Calculated properties

Compound & Symmetry & Theory & Cell volume per atom [A^3/atom] \\
\hline
La$_{6}$GaSi$_{2}$ & P$\bar{6}$2m, #189 & r2SCAN+rVV10 & 28.8 \\